DFT results

Compound & Space group & Functional & Result \\
\hline
ScPd & Pm-3m & r2SCAN+rVV10 & density 7.11 g/cm^3; E_compound − E_competing phases -69 meV/atom; cohesive energy E_c 5.23 eV/atom; N(E_F) 0.59 per eV per atom \\
HfZr4N4 & I4/m & r2SCAN & density 8.29 g/cm^3; E_compound − E_competing phases 27 meV/atom; cohesive energy E_c 7.11 eV/atom; N(E_F) 0.45 per eV per atom \\
LaPt4In6 & I-42m & r2SCAN+rVV10 & density 10.95 g/cm^3; E_compound − E_competing phases 14 meV/atom; cohesive energy E_c 4.78 eV/atom; N(E_F) 0.18 per eV per atom \\
SrMg11Pd & C2/m & r2SCAN & density 2.52 g/cm^3; E_compound − E_competing phases 25 meV/atom; cohesive energy E_c 2.05 eV/atom; N(E_F) 0.54 per eV per atom \\
Ti5Co3 & P4/mmm & r2SCAN & density 6.09 g/cm^3; E_compound − E_competing phases 10 meV/atom; cohesive energy E_c 5.00 eV/atom; N(E_F) 0.65 per eV per atom \\
antiperovskite Ca3SnO & Pm-3m & r2SCAN+rVV10 & density 3.83 g/cm^3; E_compound − E_competing phases -68 meV/atom; cohesive energy E_c 4.44 eV/atom \\
MgScAlO4 & C2/m & r2SCAN+rVV10 & density 3.57 g/cm^3; E_compound − E_competing phases 37 meV/atom; cohesive energy E_c 6.47 eV/atom \\
ZnAl3 & Pm-3m & r2SCAN & density 3.87 g/cm^3; E_compound − E_competing phases 41 meV/atom; cohesive energy E_c 3.02 eV/atom; N(E_F) 0.35 per eV per atom \\
YO & Fm-3m & r2SCAN & density 6.32 g/cm^3; E_compound − E_competing phases 233 meV/atom; cohesive energy E_c 6.47 eV/atom; N(E_F) 0.39 per eV per atom \\
Ag3TeS & P-1 & r2SCAN+rVV10 & density 7.36 g/cm^3; E_compound − E_competing phases 57 meV/atom; cohesive energy E_c 3.05 eV/atom; N(E_F) 0.33 per eV per atom \\
Sn4P2S & R-3m & r2SCAN+rVV10 & density 5.72 g/cm^3; cohesive energy E_c 3.57 eV/atom; N(E_F) 0.204 per eV per atom \\
Zr15O29(TeO3) & P1 & PBE0 & density 5.87 g/cm^3; E_compound − E_competing phases 16 meV/atom \\